At the r2SCAN + a Boltzmann size-effect model level, Ag2 Ca1 in Imma ((010)-oriented single crystal, current direction [100], completely diffuse boundary scattering at the surfaces) (remark: not checked against measurements; its bulk resistivity comes from a calculation that missed its lab check) shows a thin-film resistivity at 295 K (5 nm thick) of 13.0 μΩ cm, a thin-film resistivity at 295 K (10 nm thick) of 9.50 μΩ cm and a thin-film resistivity at 295 K (20 nm thick) of 7.57 μΩ cm.